DFT results

GGA-PBEsol gives PNO (Cc, No. 9) a volume of 12.7 Å³/atom.
TM predicts that ZrAuSn2 (P4/mmm, No. 123) has a volume of 20.7 Å³/atom.